Simulation summary

r²SCAN predicts that C$_{2}$CrN$_{4}$Nb$_{4}$V (space group Cm) has a shortest Cr–neighbor distance in the first coordination shell of 2.081 Å and a maximum distance from Cr to its first-shell neighbors of 2.162 Å.